DFT results

- Dy4TiS6 (space group C2/m): r²SCAN (remark: 4f moments left out) net magnetic moment 0.2 μB per atom
- sodium carbonate (space group Cc): HSE06 calculated band gap 6.2 eV
- strontium disulfide (space group I4/mcm): r²SCAN volume 24 Å³ per atom
- LiCl3·2H2O (space group P2/m): r2SCAN+rVV10 density 1.69 g/cm³, energy above competing phases 49 meV/atom, cohesive energy 3.14 eV/atom